We ran Boltzmann equation in r2SCAN on orthorhombic GaMnO5Y (space group #55) and found that its mean width of the phonons, as a share of their frequency, in r2SCAN at 300 K is 1.4 %.

We ran HSE on trigonal KNaO3Te (space group #147) and found that its calculated band gap is 4.77 eV.

When tetragonal HfScSn (space group #129) is calculated with r²SCAN, the ratio of the second-greatest to the greatest of the three principal plasma energies is 1, the share of sunlight that a flat surface absorbs is 48 %, the transmittance of daylight through a film 10 nm thick is 22 %, the plasmonic quality −ε1/ε2 at 633 nm is 0.00, the reflectance at 633 nm is 56 % and the contrast of the reflectance between polarisations at 633 nm is 6 points.

When rhombohedral C3NNb2Zr2 (space group #166) is calculated with r²SCAN, the volume is 11.9 Å³/atom.

We ran r²SCAN on orthorhombic Ca3OSi (space group #62) and found that its lattice thermal conductivity in its best direction at 300 K by the Boltzmann equation in r2SCAN is 3.65 W/(m K).

We ran optB86b-vdW on trigonal SbTe (space group #164) and found that its calculated band gap is 0.00 eV.

We ran r2SCAN+rVV10 on monoclinic HfMo2O8 (space group #12) and found that its density is 5.32 g/cm³, its energy above competing phases is 22 meV/atom and its cohesive energy is 6.32 eV/atom.

When LiZnAsO4·H2O (space group Pna21) is calculated with r2SCANh (remark: without LO-TO splitting), the highest zone-center phonon frequency is 3744 cm-1.

When triclinic AuCrO4 (space group #2) (temperature: 300, grain: 20) is calculated with Boltzmann equation in PET-OMat, on a structure that the potential relaxed and DFT didn't, the mean width of the phonons, as a share of their frequency, at 300 K by the Boltzmann equation in a learned potential is 2.61 %, the share of the lattice thermal conductivity that is tunnelling between modes at 300 K by the Boltzmann equation in a learned potential is 3.40 %, the share of the heat-carrying phonons' scattering that is by four-phonon collisions at 300 K by the Boltzmann equation in a learned potential is 7.4 % and the free path beyond which half of the heat is carried at 300 K by the Boltzmann equation in a learned potential is 50.9 nm.

We ran r2SCAN+U with the gap of HSE06, with independent particles on VO (space group Pmmn) and found that its film's extinction coefficient k at 193 nm is 0.72 and its film's refractive index n at 193 nm is 1.19.

We ran r2SCAN+rVV10 on Tl2ThTe3 (space group C2/m) and found that its formation energy is -0.93 eV/atom.

When monoclinic As2Pt8Y (space group #12) is calculated with r²SCAN, the phonon-limited resistivity at 300 K is 51.4 μΩ cm.

When rhombohedral AuScSe2 (space group #166) is calculated with r²SCAN, the formation energy is -1.19 eV/atom.

We ran r2SCAN+rVV10 on monoclinic CuHg2InSe4 (space group #8) and found that its calculated band gap is 0.00 eV.

When a (1 3 1) slab of orthorhombic FeNb8 (space group #69) (no spin) is calculated with r²SCAN, the surface energy is 2.53 J/m2.

We ran r2SCAN+DMFT at 600 K with a fixed double counting on triclinic Fe4GaMn (space group #2) and found that its daylight transmittance of a metal's 10 nm film by DMFT is 20 %, its paramagnet's gap in DMFT's optics is 0.0 eV, its weight of the conductivity under 0.5 eV by DMFT, as a share of the bands' is 67 %, its absorption coefficient at 5000 nm by DMFT is 26.9 per μm, its reflectance at 5000 nm by DMFT is 83 % and its solar absorptance of a flat surface by DMFT is 36.1 %.